Calculated properties

At the r²SCAN level, calcium-doped tetragonal Hf₀.₅Zr₀.₅O₂ (space group P42/nmc) with Ca on 3.12% of its cation sites and compensating vacancies on 1.56% of its O sites (coherent with the (111) plane of the polar phase at -3% biaxial strain, in its own most stable orientation, one SQS supercell (Zr₁₆Hf₁₅CaO₆₃)) (remark: the same calculation in r2SCAN+rVV10 missed its lab check; the tetragonal cell is distorted, and is tetragonal only on average) shows an energy relative to the polar Pca21 film of -30.4 meV per formula unit. According to r²SCAN, a Ga atom (neighbours O at 1.82, 1.86 and 1.86 Å; H at 1.58 Å; nearest metal Zn at 3.13 Å; 1.58 Å from the defect) at an O vacancy holding one H (charge 0; as H on metal; the missing O was bonded to 1 In and 2 Ga; nearest metals Ga at 1.7 Å, In at 2.3 Å, Ga at 2.5 Å, Ga at 3.5 Å and Zn at 3.6 Å) in amorphous InGaZnO4 of low density (5.53 g/cm³) (remark: not checked against measurements; a learned potential made the glass; it may ionize in a larger cell; this method's Ga and In couplings were 30 to 70% too small in two measured radicals; the isotropic part lacks core polarization; this form is never the stable one in HSE06) has an isotropic ⁶⁹Ga hyperfine coupling of 101 MHz, a principal ⁶⁹Ga hyperfine value (smallest in size) of 94.0 MHz, a principal ⁶⁹Ga hyperfine value (middle in size) of 95.0 MHz and a principal ⁶⁹Ga hyperfine value (largest in size) of 114 MHz. According to ωB97M-V/SMD//B3LYP-D4, the aqueous cleavage of the In-O bond of In(OH)2(H2O)-OSn(OH)3 (a cluster model of an oxide of In, Ga, Zn or Sn, such as IGZO or ITO) by oxalic acid (1 M etchant, 3 more waters treated explicitly, bond from the metal to the incoming group forms first) (remark: this method missed its lab check; no saddle was found, so a constrained structure stands in for it; includes the metal's uptake of water; the metal may hold too few waters; forms with a further bridge, which can be much lower, were left out) has a Gibbs energy of the second transition state relative to the separated reactants (In-O forms, 25 °C) of -13.6 kJ/mol. At the PBEsol ΔSCF on r2SCAN+rVV10 geometries level, an N atom (bonded to N and O) of intact adsorbed N2O on bare Ir(111) (coverage 0.98 per nm²) (remark: not checked against measurements; at best metastable, as a reacted form is lower) shows a core-level N 1s binding-energy shift (relative to N bonded to N and O in gaseous N2O, after adding the adsorbate-free surface's work function) of -7.35 eV. At the B2GP-PLYP-D3(BJ)//ωB97X-D3(BJ) level, dissociative ionization of gaseous Ru(CO)₃(OH₂) by electron impact to give Ru(CO)₃ + H₂O⁺ + 2 e⁻ (remark: not checked against measurements) shows a thermochemical threshold energy at 0 K of 13.51 eV. At the HISS level, an oxygen divacancy in beta-gallium oxide (on O bonded to 3 Ga at 1.91 Å on average and O bonded to 3 Ga at 1.87 Å on average, magnetization 0 μB per cell at charge +2 and 1 μB per cell at charge +1) (remark: one charge is never the lowest (negative U)) shows a mass-weighted displacement ΔQ between the charge states (+2/+1) of 4.95 amu^½ Å and a largest displacement of an atom between the charge states (+2/+1) of 0.52 Å. According to r2SCAN+rVV10 on rescaled rev-vdW-DF2 geometries, Cu in place of one Co atom 1.9 Å below the Co/Si-terminated CoSi2(110) surface (remark: the same calculation in rev-vdW-DF2 missed its lab check on pure metals) has a substitution energy (Cu taken from solid Cu, Co returned to ferromagnetic solid Co) of 1.14 eV and a segregation energy (from the like site 3.8 Å deep, negative if this site is favored) of -0.10 eV. At the rev-vdW-DF2 level, Ti(HF)(NH)F₃* on N/Ti-terminated TiN(100) (remark: some starts fell apart, so it may be short-lived) shows a net Bader charge on the adsorbate of -1.11 e, a work function change on adsorption (one adsorbate per 1.07 nm²) of 0.82 eV and a highest harmonic wavenumber of the adsorbate of 3427 cm-1. According to ωB97M-V//ωB97X-D3(BJ), the gas-phase dissociation WOCl4(NHMe2)⁺ (in loosely held pieces) → WOCl4⁺ + HNMe2 (remark: not checked against measurements) has a dissociation energy at 0 K of 2.68 eV. According to LAK on r2SCAN geometries, an O atom (neighbours Zn at 1.82 Å (which has 3 O), Zn at 1.91 Å (4 O), In at 2.06 Å (5 O); 3.4 Å from the defect) at an O vacancy (charge +1; the missing O was bonded to 1 In and 3 Zn; nearest metals Zn at 1.9 Å, In at 1.9 Å, Zn at 2.3 Å, Zn at 2.5 Å and Zn at 3.5 Å) in amorphous In-Ga-Zn oxide (In:Ga:Zn = 1:1:2) (remark: not checked against measurements; a learned potential made the glass; this form is never the stable one in HSE06) has an isotropic ¹⁷O hyperfine coupling of -41.2 MHz, a principal ¹⁷O hyperfine value (smallest in size) of -26.3 MHz, a principal ¹⁷O hyperfine value (middle in size) of -26.6 MHz and a principal ¹⁷O hyperfine value (largest in size) of -70.7 MHz. At the CCSD(T)//PBE0-D3(BJ) level, the gas-phase reaction Si(NHiPr)(NMe2)3 → Si(NMe2)3 + NHiPr (remark: not checked against measurements) shows a bond dissociation enthalpy at 298 K of 445.6 kJ/mol. At the RPBE on r2SCAN+rVV10 geometries level, Al (single atom) / free-standing pristine 1L 1T-HfS₂ (remark: the same calculation in r2SCAN+rVV10 missed its lab check; may not be converged) shows an energy relative to the free atom (at the transition state for passing through) of 1.41 eV. According to LDA on r2SCAN+rVV10 geometries, Hf substituting for Al at the 180° domain wall on (101̄0) in wurtzite AlN (inversion boundary IDB* with zigzag structure, defect with q = +1, periodic wall area 93 Å² per defect, wall moved without bending) (remark: not checked against measurements; uncorrected for its images' field, which can attract the wall) has a barrier for the wall to step through the defect (easier direction) of 2.717 eV, a barrier for the wall to step through the defect (harder direction) of 2.743 eV, a highest overall climb for the wall to pass the defect (easier direction) of 3.040 eV and a highest overall climb for the wall to pass the defect (harder direction) of 3.063 eV. According to r2SCAN-D4//PBE0-D3(BJ), the gas-phase reaction Co(CO)3(NO) → Co(CO)3 + NO (remark: not checked against measurements; the program warned about an electronic state) has a reaction enthalpy at 298 K of 264.6 kJ/mol. According to HSE, Si-site Y in alpha-quartz silica in P3₂21 (M_tot = 1 μ_B at q = 0, M_tot = 0 μ_B at q = -1) (remark: it has rearranged away from the named sites; such energies were too low in their lab check) has a vertical emission energy if radiative (electron capture at charge 0) of 3.57 eV, a vertical photoionization energy (electron release from charge -1) of 7.19 eV, a vertical emission energy if radiative (hole capture at charge -1) of 0.63 eV and a vertical photoionization energy (hole release from charge 0) of 4.25 eV. According to optB88-vdW//rev-vdW-DF2, the surface reaction SiH₃SiH₂SiH₂_ads → SiH₃SiH₂_ads + SiH₂_ads at the Co/Si-terminated (100) surface of CoSi (remark: the same calculation in rev-vdW-DF2 missed its lab check; an adsorbate has partly split; only an estimate, as no saddle converged) has an activation barrier from the adsorbed reactant of 0.59 eV. According to r2SCAN on r2SCAN+rVV10 geometries, a surface Mo atom (bonded to 10 Mo, and to O of the adsorbate; 0.1 Å above the adsorbate-free surface's top heavy atom; one of 2 alike) beside the adsorbed product of the step MoO2Cl* → MoO2* + Cl* (earlier: MoO2Cl2 dissociates at its bond to Cl) on bare Mo(110) surface (adsorbate coverage of 0.89 per nm²) (remark: the product may have lower forms) has a Bader charge of Mo (ground state) of 0.24 e, a Bader charge of Mo (with the core hole, counting its charge) of -0.18 e and a range of the initial-state Mo 3d5/2 shifts over the like atoms (highest less lowest) of 0.07 eV. At the HISS level, an O vacancy near the interface between amorphous HfO₂ and monolayer WS₂, HfO₂ on top (a-HfO₂, distance to interface 1: 6.1 Å, site coordination: 3 Hf, E_F = E_VBM(ML WS₂), reference: O₂ molecule) (remark: one site in one model; not checked against measurements) shows a formation energy (charge +1) of 3.84 eV and a formation energy (charge 0) of 6.80 eV. According to transition-state theory on rev-vdW-DF2//r2SCAN+rVV10, the reaction [C2H5S]* + MoCl5 → Cl* + [C2H5S]MoCl4 at a full inhibitor layer of ethanethiol (bound by EtSH + OH* → C2H5S* + H2O; 4.5 per nm²) on a-Al₂O₃ with an OH site density of 7.2 sites/nm² (in-plane cell area 1.11 nm², pressure of the gas 10 Pa) (remark: not checked against measurements; from a constrained structure, not a true saddle; one patch of a glass that a learned potential made; the slab has a lower form; with estimated vibrations) has a Arrhenius activation energy of the reaction from the adsorbed state (400 °C) of 0.41 eV, a log10 of the rate constant of the reaction from the adsorbed state in s⁻¹ (400 °C) of 10.2, a log10 of the reverse rate constant in s⁻¹ (400 °C) of 10.0 and a log10 of the reaction probability per collision (400 °C) of -2.2. According to harmonic transition-state theory on r2SCAN+rVV10//rev-vdW-DF2, NH₃* + O* → NH₂* + OH* on Si-terminated NiSi₂(111) (remark: the same calculation in rev-vdW-DF2 missed its lab check on barriers; no saddle, as the path falls straight to the products) has a log10 of the backward rate constant in s⁻¹ (300 °C, per site at unit coverages) of 1.5. According to ωB97X-D3(BJ), the encounter complex of CuCl and HCl en route to the oxidative-addition product CuHCl₂ in the gas phase (2S+1 = 1) has a Cl-H distance (bond that the reaction breaks) of 1.29 Å, a Cl-H Mayer bond order (bond that the reaction breaks) of 0.95, a Cu-Cl distance (bond that the reaction forms) of 2.23 Å, a Cu-Cl Mayer bond order (bond that the reaction forms) of 0.48, a Cu-H distance (bond that the reaction forms) of 2.74 Å and a Cu-H Mayer bond order (bond that the reaction forms) of 0.00. At the r²SCAN level, titanium at the coincidence-lattice interface between Mo(110) and the Si-terminated (111) face of cubic 3C-SiC (A = 0.84 nm² per solute, coincidence lattice of 6:5 surface meshes, azimuthal rotation 19.5°, SiC strained by 2.3% and 0.2%) (remark: this method missed its lab check; an idealized interface, with no sites tried inside the SiC; includes a transfer of charge that parted faces wouldn't have) shows a Rice-Wang change in the work of separation per solute atom (negative if embrittling) (solute on the SiC fracture surface) of 0.75 eV and a change in the work of separation per area (solute on the SiC fracture surface) of 0.14 J/m². At the harmonic transition-state theory on r2SCAN+rVV10//rev-vdW-DF2 level, scission of surface-bound CH₂C into surface-bound CH₂ and a carbon adatom on Rh(111) (remark: the same calculation in rev-vdW-DF2 missed its lab check on barriers; the slab's lower magnetic state isn't used) shows a log10 of the forward rate constant in s⁻¹ (200 °C) of -2.9, a log10 of the forward rate constant in s⁻¹ (300 °C) of -0.1, a log10 of the forward rate constant in s⁻¹ (400 °C) of 1.9 and a log10 of the backward rate constant in s⁻¹ (300 °C, per site at unit coverages) of 1.8. According to r²SCAN, an In atom (bonded to 6 O; 3.46 Å from the defect) at interstitial H (charge -1; as H on metal; nearest metals In at 1.8 Å, In at 2.1 Å, In at 3.1 Å, In at 3.5 Å and In at 3.7 Å) in amorphous InGaO_x (In/Ga = 3/1) (remark: not checked against measurements; a learned potential made the glass; usually not the lowest form at this charge; without the cell's charged background, about 0.2 eV higher per unit of positive charge; with the core hole its sign may differ) has an initial-state In 1s binding-energy shift (relative to its element's mean in the defect-free film) of 0.35 eV and an initial-state In 1s binding-energy shift (relative to the same atom without the defect) of -0.09 eV.